Computed values

With DFT-r2SCAN, we obtain for an O atom (bonded to 3 Ga; 3.58 Å from the defect) at interstitial H (charge +1; as a hydroxyl; nearest metals Ga at 2.4 Å, Ga at 2.4 Å, Ga at 2.9 Å, Ga at 3.1 Å and Ga at 3.7 Å) in amorphous Ga-Zn-O with Ga:Zn = 1:1 (remark: such values missed their lab check; a learned potential made the glass) a NQCC C_Q for ¹⁷O of 5.44 MHz and an EFG asymmetry parameter η of 0.60.

Calculations on an O atom (bonded to 1 In, 1 Ga and 1 Zn at 1.83 to 2.05 Å) in InGaZnO4 in a low-density amorphous state at 4.75 g/cm³ (defect-free, melt-quenched sample 1) with r²SCAN with semicore states (remark: such values missed their lab check; a learned potential made the glass) yield a NQCC C_Q for ¹⁷O of 4.46 MHz.

Calculations on an O atom (bonded to 4 In; 3.38 Å from the defect) at an O vacancy holding one H (charge -1; as H on metal; the missing O was bonded to 1 Ga and 2 Zn; nearest metals In at 1.6 Å, In at 1.8 Å, Zn at 1.9 Å, Zn at 3.5 Å and In at 3.6 Å) in amorphous 5:1:3 indium-gallium-zinc oxide with HSE06 on r²SCAN geometries (remark: such values missed their lab check; a learned potential made the glass; it may ionize in a larger cell; metals trap two of the electrons, and in HSE06 such forms are almost never as stable as charge +1) yield a NQCC C_Q for ¹⁷O of 1.37 MHz.

With LAK on r²SCAN geometries, we obtain for an O atom (bonded to 1 Ga and 2 Zn; 3.10 Å from the defect) at interstitial H (charge -1; as a hydroxyl; nearest metals Ga at 2.4 Å, Zn at 2.5 Å, Zn at 2.5 Å, Zn at 2.6 Å and Zn at 3.0 Å) in amorphous Ga-Zn oxide (Ga:Zn = 1:2) (remark: such values missed their lab check; a learned potential made the glass; it may ionize in a larger cell; metals trap two of the electrons, and in HSE06 such forms are almost never as stable as charge +1) a NQCC C_Q for ¹⁷O of 5.14 MHz.

Calculations on an O atom (bonded to 4 In; to 3 In without the defect; 3.60 Å from the defect) at interstitial H (charge +1; as a hydroxyl; nearest metals In at 2.7 Å, In at 2.8 Å, In at 2.8 Å, In at 3.0 Å and In at 3.0 Å) in amorphous In-Ga-O with In:Ga = 3:1 with DFT-r2SCAN (remark: such values missed their lab check; a learned potential made the glass; includes a lasting rearrangement of the glass) yield a NQCC C_Q for ¹⁷O of 3.57 MHz and an EFG asymmetry parameter η of 0.26.

Calculations on an O atom (bonded to 2 In and 1 Zn at 2.03 to 2.08 Å) in amorphous In-Ga-Zn oxide (In:Ga:Zn = 1:1:2) (defect-free, quenched sample 4) with DFT-r2SCAN (remark: such values missed their lab check; a learned potential made the glass) yield a NQCC C_Q for ¹⁷O of 5.26 MHz and an EFG asymmetry parameter η of 0.41.

With HSE06 on r²SCAN geometries, we obtain for an O atom (bonded to 2 In and 1 Ga; to 3 In and 1 Ga without the defect; 3.95 Å from the defect) at an O vacancy holding one H (charge -1; as H on metal; the missing O was bonded to 2 In and 1 Ga; nearest metals In at 1.4 Å, In at 1.9 Å, Ga at 2.2 Å, In at 3.4 Å and In at 3.4 Å) in amorphous In-Ga-O with In:Ga = 2:1 (remark: such values missed their lab check; a learned potential made the glass; metals trap two of the electrons, and in HSE06 such forms are almost never as stable as charge +1; the sign means little, as η is near 1) a NQCC C_Q for ¹⁷O of 2.41 MHz.

Calculations on an O atom (bonded to 1 Ga and 2 Zn; 3.84 Å from the defect) at interstitial H (charge +1; as a hydroxyl; nearest metals Ga at 2.5 Å, Ga at 2.5 Å, In at 2.6 Å, Ga at 2.7 Å and In at 3.1 Å) in amorphous In-Ga-Zn oxide (In:Ga:Zn = 2:2:1) with DFT-r2SCAN (remark: such values missed their lab check; a learned potential made the glass) yield a NQCC C_Q for ¹⁷O of 5.31 MHz and an EFG asymmetry parameter η of 0.63.

Calculations on an O atom (bonded to 4 In; to 3 In without the defect; 3.56 Å from the defect) at an O vacancy (charge +2; the missing O was bonded to 3 In and 1 Zn; nearest metals Zn at 2.1 Å, In at 2.4 Å, In at 2.7 Å, In at 2.8 Å and Ga at 3.2 Å) in amorphous 4:1:1 indium-gallium-zinc oxide with LAK on r²SCAN geometries (remark: such values missed their lab check; a learned potential made the glass; includes a lasting rearrangement of the glass) yield a NQCC C_Q for ¹⁷O of -1.25 MHz.

Calculations on an O atom (bonded to 1 In, 1 Ga and 2 Zn at 1.86 to 2.23 Å) in amorphous 1:1:4 indium-gallium-zinc oxide (defect-free, melt-quenched sample 3) with HSE06 on r²SCAN geometries (remark: such values missed their lab check; a learned potential made the glass) yield a NQCC C_Q for ¹⁷O of 3.70 MHz.

Calculations on an O atom (bonded to 1 In and 2 Ga; 2.92 Å from the defect) at an O vacancy (charge +2; the missing O was bonded to 1 In and 2 Ga; nearest metals Ga at 2.1 Å, In at 2.4 Å, Ga at 2.5 Å, Ga at 3.2 Å and Ga at 3.4 Å) in amorphous 1:2:1 indium-gallium-zinc oxide with HSE06 on r²SCAN geometries (remark: such values missed their lab check; a learned potential made the glass) yield a NQCC C_Q for ¹⁷O of 5.33 MHz.

With HSE06 on r²SCAN geometries, we obtain for an O atom (bonded to 2 In, 1 Ga and 1 Zn; 3.16 Å from the defect) at an O vacancy holding one H (charge +1; as H on metal; the missing O was bonded to 3 In and 1 Ga; nearest metals Ga at 1.9 Å, In at 2.2 Å, In at 2.4 Å, In at 2.5 Å and Ga at 3.4 Å) in amorphous 2:1:2 indium-gallium-zinc oxide (remark: such values missed their lab check; a learned potential made the glass) a NQCC C_Q for ¹⁷O of 2.83 MHz.

With LAK on r²SCAN geometries, we obtain for an O atom (bonded to 2 In and 2 Zn; 2.66 Å from the defect) at an O vacancy (charge +2; the missing O was bonded to 1 In, 1 Ga and 2 Zn; nearest metals Zn at 2.1 Å, Zn at 2.1 Å, In at 2.4 Å, Ga at 2.6 Å and In at 3.0 Å) in amorphous In-Ga-Zn oxide (In:Ga:Zn = 2:1:3) (remark: such values missed their lab check; a learned potential made the glass) a NQCC C_Q for ¹⁷O of -2.23 MHz.

With HSE06 on r²SCAN geometries, we obtain for an O atom (bonded to 1 In and 2 Ga; to 1 In and 3 Ga without the defect; 3.02 Å from the defect) at interstitial H (charge +1; as a hydroxyl; nearest metals Ga at 2.4 Å, Ga at 2.4 Å, Ga at 2.7 Å, Ga at 2.8 Å and Ga at 3.0 Å) in amorphous In-Ga-O with In:Ga = 1:2 (remark: such values missed their lab check; a learned potential made the glass; includes a lasting rearrangement of the glass) a NQCC C_Q for ¹⁷O of -2.89 MHz.

With DFT-r2SCAN, we obtain for an O atom (bonded to 3 Ga; 3.01 Å from the defect) at interstitial H (charge +1; as a hydroxyl; nearest metals Ga at 2.5 Å, Zn at 2.5 Å, In at 3.0 Å, Ga at 3.4 Å and In at 3.4 Å) in amorphous 1:4:1 indium-gallium-zinc oxide (remark: such values missed their lab check; a learned potential made the glass; the sign means little, as η is near 1) a NQCC C_Q for ¹⁷O of 2.60 MHz and an EFG asymmetry parameter η of 0.94.

With HSE06 on r²SCAN geometries, we obtain for an O atom (bonded to 3 Ga; to 2 Ga without the defect; 2.57 Å from the defect) at interstitial H (charge -1; as a hydroxyl; nearest metals Ga at 2.4 Å, Ga at 2.4 Å, Ga at 2.5 Å, Ga at 2.5 Å and Ga at 2.6 Å) in amorphous Ga-Zn-O with Ga:Zn = 2:1 (remark: such values missed their lab check; a learned potential made the glass; metals trap two of the electrons, and in HSE06 such forms are almost never as stable as charge +1; the sign means little, as η is near 1) a NQCC C_Q for ¹⁷O of 3.48 MHz.

With HSE06 on r²SCAN geometries, we obtain for an O atom (bonded to 2 Ga and 1 Zn; 2.77 Å from the defect) at interstitial H (charge +1; as a hydroxyl; nearest metals Ga at 2.3 Å, Zn at 2.5 Å, In at 2.6 Å, In at 2.9 Å and Ga at 2.9 Å) in amorphous In-Ga-Zn oxide (In:Ga:Zn = 1:3:6) (remark: such values missed their lab check; a learned potential made the glass) a NQCC C_Q for ¹⁷O of 5.88 MHz.

Calculations on an O atom (bonded to 3 Ga at 1.87 to 1.95 Å) (the highest in coupling of 3 such) in Ga2O3 in the amorphous phase (defect-free, melt-quenched sample 1) with DFT-r2SCAN (remark: such values missed their lab check; a learned potential made the glass) yield a NQCC C_Q for ¹⁷O of 6.58 MHz and an EFG asymmetry parameter η of 0.43.

Calculations on an O atom (bonded to 1 In and 3 Zn; 2.70 Å from the defect) at interstitial H (charge -1; as H on metal; nearest metals Zn at 1.6 Å, Zn at 1.9 Å, In at 2.7 Å, Zn at 2.9 Å and Zn at 2.9 Å) in amorphous In-Zn-O with In:Zn = 1:3 with LAK on r²SCAN geometries (remark: such values missed their lab check; a learned potential made the glass; usually not the lowest form at this charge; includes a lasting rearrangement of the glass; the sign means little, as η is near 1) yield a NQCC C_Q for ¹⁷O of 2.26 MHz.

With LAK on r²SCAN geometries, we obtain for an O atom (bonded to 1 In, 2 Ga and 1 Zn; 2.83 Å from the defect) at an O vacancy holding one H (charge +1; as H on metal; the missing O was bonded to 2 In and 1 Ga; nearest metals Ga at 1.6 Å, In at 2.1 Å, In at 2.9 Å, In at 3.1 Å and Ga at 3.2 Å) in amorphous In-Ga-Zn oxide (In:Ga:Zn = 4:2:3) (remark: such values missed their lab check; a learned potential made the glass; the sign means little, as η is near 1) a NQCC C_Q for ¹⁷O of 3.48 MHz.

Calculations on an O atom (bonded to 2 In and 1 Ga; 2.78 Å from the defect) at interstitial H (charge -1; as H on metal; nearest metals Zn at 1.8 Å, In at 1.9 Å, In at 2.8 Å, Zn at 3.1 Å and Ga at 3.3 Å) in amorphous 3:1:2 indium-gallium-zinc oxide with DFT-r2SCAN (remark: such values missed their lab check; a learned potential made the glass; usually not the lowest form at this charge) yield a NQCC C_Q for ¹⁷O of 4.71 MHz and an EFG asymmetry parameter η of 0.67.

With HSE06 on r²SCAN geometries, we obtain for an O atom (bonded to 4 In; 3.33 Å from the defect) at interstitial H (charge -1; as a hydroxyl; nearest metals Ga at 2.4 Å, In at 2.4 Å, Zn at 2.6 Å, In at 2.8 Å and In at 3.1 Å) in amorphous 10:1:1 indium-gallium-zinc oxide (remark: such values missed their lab check; a learned potential made the glass; metals trap two of the electrons, and in HSE06 such forms are almost never as stable as charge +1; includes a lasting rearrangement of the glass) a NQCC C_Q for ¹⁷O of 1.72 MHz.

Calculations on an O atom (bonded to 1 In and 2 Zn; to 2 In and 2 Zn without the defect; 2.76 Å from the defect) at an O vacancy (charge +2; the missing O was bonded to 3 In and 2 Zn; nearest metals Zn at 2.2 Å, In at 2.4 Å, In at 2.4 Å, Zn at 2.4 Å and In at 2.6 Å) in amorphous In-Zn-O with In:Zn = 1:2 with LAK on r²SCAN geometries (remark: such values missed their lab check; a learned potential made the glass) yield a NQCC C_Q for ¹⁷O of -2.53 MHz.

Calculations on an O atom (bonded to 3 In and 1 Ga; to 4 In and 1 Ga without the defect; 2.62 Å from the defect) at an O vacancy holding one H (charge +1; as H on metal; the missing O was bonded to 4 In; nearest metals In at 2.2 Å, In at 2.3 Å, In at 2.4 Å, In at 2.5 Å and In at 3.7 Å) in amorphous In-Ga-O with In:Ga = 1:1 with HSE06 on r²SCAN geometries (remark: such values missed their lab check; a learned potential made the glass) yield a NQCC C_Q for ¹⁷O of 4.41 MHz.

With DFT-r2SCAN, we obtain for an O atom (bonded to 1 In and 3 Zn at 1.94 to 2.19 Å) in amorphous 5:1:6 indium-gallium-zinc oxide (defect-free, melt-quenched sample 2) (remark: such values missed their lab check; a learned potential made the glass) a NQCC C_Q for ¹⁷O of -1.48 MHz and an EFG asymmetry parameter η of 0.33.

Calculations on an O atom (bonded to 2 Ga and 1 Zn; 2.94 Å from the defect) at an O vacancy holding one H (charge -1; as H on metal; the missing O was bonded to 2 Ga and 1 Zn; nearest metals Zn at 1.2 Å, Ga at 1.8 Å, Ga at 2.2 Å, Zn at 3.1 Å and Zn at 3.6 Å) in amorphous 1:3:2 indium-gallium-zinc oxide with LAK on r²SCAN geometries (remark: such values missed their lab check; a learned potential made the glass; metals trap two of the electrons, and in HSE06 such forms are almost never as stable as charge +1; includes a lasting rearrangement of the glass) yield a NQCC C_Q for ¹⁷O of 4.14 MHz.

With LAK on r²SCAN geometries, we obtain for an O atom (bonded to 1 In and 2 Ga at 1.85 to 2.15 Å) in amorphous In-Ga-Zn oxide (In:Ga:Zn = 2:1:1) (defect-free, quenched sample 5) (remark: such values missed their lab check; a learned potential made the glass) a NQCC C_Q for ¹⁷O of 5.67 MHz.

Calculations on an O atom (bonded to 1 In and 3 Zn; 3.57 Å from the defect) at an O vacancy (charge 0; the missing O was bonded to 4 Zn; nearest metals Zn at 1.4 Å, Zn at 1.7 Å, Zn at 2.1 Å, Zn at 2.5 Å and Zn at 3.6 Å) in amorphous In-Zn-O with In:Zn = 1:5 with DFT-r2SCAN (remark: such values missed their lab check; a learned potential made the glass) yield a NQCC C_Q for ¹⁷O of 2.72 MHz and an EFG asymmetry parameter η of 0.67.

Calculations on an O atom (bonded to 3 In and 1 Zn at 2.09 to 2.21 Å) in amorphous In-Zn-O with In:Zn = 2:1 (defect-free, melt-quenched sample 2) with HSE06 on r²SCAN geometries (remark: such values missed their lab check; a learned potential made the glass; the sign means little, as η is near 1) yield a NQCC C_Q for ¹⁷O of 2.45 MHz.